gas-phase ion-pair formation e⁻ + GeCl4(PMe3) → GeCl4⁻ + PMe3⁺ + e⁻ / r²SCAN-D4//ωB97X-D3(BJ) (remark: not checked against measurements) / 0 K thermochemical limit for the reaction: 5.93 eV
SiO2 on Si(001) under 1.5% biaxial tension, O atom (bonded to 2 Si at 1.61 to 1.64 Å with an angle of 165°; 1.6 Å from the defect's centre; 0.3 Å into the amorphous SiO2 from the interface) at a Si dangling bond (backed by two Si and one O) (charge 0; spin moment 1 μB; 0.8 Å into the Si from the interface) in a stack / PBEsol ΔSCF on HSE06 geometries (remark: atoms' shifts narrowly missed their lab check; one small model of the interface) / O 1s core-level shift in the initial-state approximation, relative to the average for atoms inside the amorphous SiO2 in the absence of the defect: 0.10 eV / final-state relaxation component of the oxygen 1s photoemission shift from the average line inside the amorphous SiO2 before the defect is introduced: -1.19 eV
an adlayer of atomic N on Ni(111), 0.85 nm² cell / optB88-vdW//rev-vdW-DF2 (remark: not checked against measurements; the surface itself rearranges; at best metastable in rev-vdW-DF2) / ΔEf per adsorbate at 14.2 nm^-2 vs. N2(g), mean: 0.39 eV
fluorinated anatase TiO2(101) carrying 10.3 F/nm², reaction Ti* + 4 F* + 4 Sn(acac)2(g) → Ti vacancy + Ti(acac)4(g) + 4 SnF(acac)(g) at a top Ti atom (originally bonded to 4 O and 2 F), 1.16 nm² supercell / ωB97M-V//r²SCAN+rVV10 (remark: r2SCAN+rVV10 missed its lab check on which materials etch) / energy of the overall reaction per atom removed: 4.38 eV
clean α-Al2O3(0001) surface, Si atom (in C4H12NSi; bonded to 2 C and N, and to O of the surface) of reacted SiMe2(NMe2)2 (split into C4H12NSi (on Al and O) and C2H6N (on Al)), surface coverage 0.73 nm⁻² / HSE06 ΔSCF on r²SCAN+rVV10 geometries (remark: its lab check passed, but had no case like this; other products may be lower) / binding energy Eb of the silicon 2p3/2 level with respect to the vacuum level of the surface without adsorbates (calibrated to one measured line): 106.72 eV
uncovered (0001) face of ruthenium, surface Ru atom (bonded to H and 9 Ru; level with the adsorbate-free surface's top heavy atom; one of 4 alike) beside reacted H2 (split into 2 × H (on Ru)), surface coverage 0.99 nm⁻² / RPBE ΔSCF on r²SCAN+rVV10 geometries (remark: other products may be lower) / Ru 3d5/2 binding energy (referenced to the Fermi level, calibrated to one measured line): 279.68 eV / XPS chemical shift of Ru 3d5/2 from the substrate component: -0.31 eV
CH3N adsorbed at the Al-terminated γ-TiAl(110) surface / optB88-vdW//rev-vdW-DF2 (remark: the same calculation in rev-vdW-DF2 missed its lab check) / formation energy (gas-phase references: CH4, NH3, H2): -0.17 eV
rutile-structured TiO2 with 2 yttrium substituted for titanium and 1 missing oxygen atom per 8 formula units, film orientation: (001), biaxial strain: +2%, configuration: lowest-energy found, space group: Imm2, axes: ideal rutile (a ≤ b) / DFT-PBEsol (remark: not checked against measurements) / a: 4.852 Å / b: 4.852 Å / c-axis length: 3.083 Å / cell volume divided by the number of formula units: 36.08 Å3 / largest deviation of α, β or γ from 90°: 6.3 degrees
Ti2C (Fd-3m), relaxed using the r2SCAN functional / PBEsol + Boltzmann transport with a constant mean free path (remark: the same calculation in r2SCAN missed its lab check) / ordinary Hall coefficient for ωcτ ≪ 1 at 295 K (RH < 0 for electrons): 3.62 ×10⁻¹⁰ m³/C
MoSi2(112) surface reaction MoO2Cl2* → MoO2Cl* + Cl* (tetragonal structure, Si-terminated slab, 8.1 at./nm² of preadsorbed Cl), supercell area of 1.24 nm² / optB88-vdW//rev-vdW-DF2 (remark: the same calculation in rev-vdW-DF2 missed its lab check on clean surfaces' barriers; the layer has a lower arrangement that the search missed; the surface itself rearranges; the layer rearranges into a higher form than its reference, and a lower one may exist; may include a further rebuilding of the surface; no saddle was found on the path) / energy of the highest point on the proposed path relative to the gas-phase reactant: -0.71 eV / change in peak energy of the proposed reaction pathway from the clean surface, both referenced to the gas phase: 2.09 eV
gas-phase reaction RhBr3 → RhBr2 + Br / a collision-limit estimate on CCSD(T)//PBE0-D3(BJ) (remark: not checked against measurements; a ground state's spin is unsure; the program warned about an electronic state) / upper-limit estimate of log10(k∞ / s⁻¹) at T = 200 °C: -9.6 / upper-limit estimate of log10(k∞ / s⁻¹) at T = 300 °C: -5.1 / upper-limit estimate of log10(k∞ / s⁻¹) at T = 400 °C: -2.0
bilayer of α-In2Se3 (fourfold side down) with its upper layer shifted 1/6 of the cell's long diagonal from AbBcA AbBcA stacking, sites lettered from the bottom, anions in capitals, AbBcA BcCaB is at 1/3 / r²SCAN+rVV10 (remark: not checked against measurements; rough, as the gap is nearly or fully closed; a layer's own planes slip at some shifts, so it may keep its form only by symmetry) / energy relative to AbBcA BcCaB stacking: 56.22 meV per unit cell / d_int (distance between the layers' facing atomic planes): 3.424 Å / electrostatic potential difference (vacuum above minus vacuum below): -2478.0 mV
interstitial H in amorphous In-Ga oxide (In:Ga = 2:1), 180-atom sample no. 7 / DD-PBE0 + transition-state theory with r²SCAN prefactors (remark: a learned potential made the glass; the activation energy is too high, to judge by measurements) / log D (base 10, D in cm²/s) for the +1 charge state at 100 °C: -20.3 / log D (base 10, D in cm²/s) for the +1 charge state at 200 °C: -16.2 / log D (base 10, D in cm²/s) for the +1 charge state at 300 °C: -13.5 / log D (base 10, D in cm²/s) for the +1 charge state at 400 °C: -11.7
*CH2C(O)CHCHCHCH → *CH2C(O)CHCCHCH + *H over Rh(111) / RPBE//rev-vdW-DF2 (remark: not checked against measurements) / surface reaction energy ΔE, each adsorbate in its own cell: 0.01 eV
Ru2Al3 (I4/mmm), Ti on Al's site, the 4e Al site / RPBE + defect scattering theory (remark: not checked against measurements) / Tr(Δρ0)/(3c) (c → 0): 12.6 μΩ cm per at.%
zinc-blende GaAs (F-43m), B on Ga's site next to a vacancy of As, in its lowest form at each charge / DFT-HSE06 (remark: an unsure charge correction) / relaxation volume for q = +3, EF at the VBM: 8.2 Å3 / ΔV_rel (q = +3, EF = EC): 64.5 Å3
amorphous InGaZnO4 of low density (5.53 g/cm³), In atom (bonded to 6 O; to 5 O without the defect; 2.75 Å from the defect) at interstitial H (charge -1; as a hydroxyl; nearest metals Zn at 2.4 Å, Ga at 2.4 Å, Ga at 2.5 Å, Ga at 2.6 Å and In at 2.7 Å) / DFT-r2SCAN (remark: not checked against measurements; a learned potential made the glass; metals trap two of the electrons, and in HSE06 such forms are almost never as stable as charge +1; includes a lasting rearrangement of the glass; without the cell's charged background, about 0.2 eV higher per unit of positive charge; with the core hole its sign may differ) / initial-state In 1s core-level shift (CLS) from the mean In binding energy in the defect-free film: -0.18 eV / In 1s binding energy shift in the initial-state approximation, relative to the same atom without the defect: -0.13 eV
gas-phase reaction e + PtF2 → PtF + F⁺ + 2e / ωB97M-V//ωB97X-D3(BJ) (remark: not checked against measurements) / 0 K thermochemical limit for the reaction: 21.80 eV
Ge(111) surface with H termination, reaction SnCl4(g) + H* → SnCl3* + HCl(g) (exchange with a surface group; the two bonds swap partners) at a surface Ge atom, 1.25 nm² supercell / transition-state theory on HSE06-D3(BJ)//r²SCAN+rVV10 (remark: not checked against measurements; a lower path may exist) / base-10 logarithm of the per-site rate (s⁻¹, per free site) of barrier crossing from the gas at 1 Torr and 300 °C: -6.9 / base-10 logarithm of the per-site rate (s⁻¹, per free site) of barrier crossing from the gas at 1 Torr and 400 °C: -5.5 / base-10 logarithm of the per-site rate (s⁻¹, per free site) of barrier crossing from the gas at 1 Torr and 500 °C: -4.5 / log10 of the surface reaction rate constant in s⁻¹, starting from the adsorbed state, at 300 °C: 0.2 / log10 of the surface reaction rate constant in s⁻¹, starting from the adsorbed state, at 400 °C: 2.2 / log10 of the surface reaction rate constant in s⁻¹, starting from the adsorbed state, at 500 °C: 3.6
bare NiAl(110), surface Al atom (bonded to 6 Ni and 2 Al, and to O of the adsorbate; 0.2 Å above the adsorbate-free surface's top heavy atom) beside intact adsorbed iPrOH, coverage 1.08 per nm² / r²SCAN on r²SCAN+rVV10 geometries / Q_Bader of Al (ground state): 1.77 e / net Bader charge of the core-ionized aluminum atom, core-hole charge included: 0.36 e
tausonite (SrTiO3), Co in an interstitial position (Co(i)) / DD-RSH-CAM (remark: a lower state may be missing; less sure for a partly filled d or f shell; an unsure finite-size correction; the carriers may be the host's own; a charge may not be stable; this method missed its lab check) / (+5/+3) CTL above the VBM: 1.00 eV / (+5/+3) CTL below the CBM: 3.27 eV
interstitial H2 molecule in In2O3 (amorphous), averaged over sites lining the voids / HSE06 + transition-state theory with r²SCAN prefactors (remark: a learned potential made the glass; not checked against measurements) / log10 of the hop frequency (s⁻¹) of H2 over its lowest migration barrier at 100 °C, q = 0: 1.6 / log10 of the hop frequency (s⁻¹) of H2 over its lowest migration barrier at 250 °C, q = 0: 4.7 / log10 of the hop frequency (s⁻¹) of H2 over its lowest migration barrier at 400 °C, q = 0: 6.5
Σ31 (7-32)[11-2] symmetric tilt grain boundary in CsCl-type IrAl / r²SCAN + Landauer transport (remark: this method missed its lab check on pure metals' clean boundaries; may not be converged) / specific resistance: 7.95 fΩ m² / mean electron reflectance: 71.3 % / Landauer conductance divided by cross-sectional area: 0.08968 ×10¹⁵ S/m²
Ir(111)-(2×2)-O (θ = 1/4, fcc sites), surface Ir atom (bonded to 9 Ir, and to I of the adsorbate; 1.2 Å below the adsorbate-free surface's top heavy atom) beside intact adsorbed SiH2I2, surface coverage 0.98 nm⁻² / RPBE ΔSCF on r²SCAN+rVV10 geometries (remark: its lab check passed, but had no case like this; at best metastable, as a reacted form is lower) / Ir 4f7/2 binding energy (referenced to the Fermi level, calibrated to one measured line): 60.41 eV / XPS chemical shift of Ir 4f7/2 from the substrate component: -0.40 eV